At the r²SCAN-D4//PBE0-D3(BJ) level, the gas-phase reaction BBr3 → BBr2 + Br (remark: not checked against measurements) shows a bond dissociation enthalpy (BDE) at 298 K of 397.9 kJ/mol.
According to r²SCAN-D4//PBE0-D3(BJ), the gas-phase reaction SbH2(OMe) → SbH2 + OMe (remark: not checked against measurements) has a bond dissociation enthalpy (BDE) at 298 K of 247.3 kJ/mol.
According to CCSD(T)//PBE0-D3(BJ), the gas-phase reaction SnH3Me → SnH3 + Me has a bond dissociation enthalpy (BDE) at 298 K of 288.1 kJ/mol.
According to r²SCAN-D4//PBE0-D3(BJ), the gas-phase reaction InBr3(CO) → InBr3 + CO (remark: this method missed its lab check) has a bond dissociation enthalpy (BDE) at 298 K of 29.6 kJ/mol.
At the r²SCAN-D4//PBE0-D3(BJ) level, the gas-phase reaction SeH(hmds) → SeH + hmds (hmds: bis(trimethylsilyl)amido) (remark: not checked against measurements) shows a bond dissociation enthalpy (BDE) at 298 K of 230.6 kJ/mol.
According to PBE0-D3(BJ), the gas-phase reaction ScMe3 → ScMe2 + Me (remark: not checked against measurements) has a bond dissociation enthalpy (BDE) at 298 K of 272.9 kJ/mol and a reaction entropy change at 298 K, 1 bar of 123 J/(mol K).
At the ωB97M(2)//PBE0-D3(BJ) level, the gas-phase reaction Si(NMe2)3(NiPr2) → Si(NMe2)3 + NiPr2 (remark: not checked against measurements) shows a bond dissociation enthalpy (BDE) at 298 K of 398.5 kJ/mol.
At the PBE0-D3(BJ) level, the gas-phase reaction BMe2(OMe) → BMe2 + OMe (remark: not checked against measurements) shows a bond dissociation enthalpy (BDE) at 298 K of 543.8 kJ/mol and a reaction entropy change at 298 K, 1 bar of 178 J/(mol K).
According to ωB97M(2)//PBE0-D3(BJ), the gas-phase reaction SiEt3 → SiEt2 + Et has a bond dissociation enthalpy (BDE) at 298 K of 246.9 kJ/mol.
At the CCSD(T)//PBE0-D3(BJ) level, the gas-phase reaction Zr(OH)(OMe)3 → Zr(OH)(OMe)2 + OMe (remark: not checked against measurements) shows a bond dissociation enthalpy (BDE) at 298 K of 473.1 kJ/mol.
At the r²SCAN-D4//PBE0-D3(BJ) level, the gas-phase reaction SnCl2(NH3) → SnCl2 + NH3 (remark: not checked against measurements) shows a bond dissociation enthalpy (BDE) at 298 K of 92.0 kJ/mol.
At the ωB97M(2)//PBE0-D3(BJ) level, the gas-phase reaction AsH2(OMe) → AsH2 + OMe (remark: not checked against measurements) shows a bond dissociation enthalpy (BDE) at 298 K of 283.3 kJ/mol.
According to PBE0-D3(BJ), the gas-phase reaction Sn(NH2)3(NMe2) → Sn(NH2)2(NMe2) + NH2 (remark: not checked against measurements) has a bond dissociation enthalpy (BDE) at 298 K of 281.8 kJ/mol and a reaction entropy change at 298 K, 1 bar of 167 J/(mol K).
According to ωB97M(2)//PBE0-D3(BJ), the gas-phase reaction WOCl4(py) → WOCl4 + pyridine (py: pyridine) (remark: this method missed its lab check) has a bond dissociation enthalpy (BDE) at 298 K of 107.1 kJ/mol.
At the CCSD(T)//PBE0-D3(BJ) level, the gas-phase reaction ReBr3 → ReBr2 + Br shows a bond dissociation enthalpy (BDE) at 298 K of 250.2 kJ/mol.
According to r²SCAN-D4//PBE0-D3(BJ), the gas-phase reaction SeClBr → SeCl + Br has a bond dissociation enthalpy (BDE) at 298 K of 205.3 kJ/mol.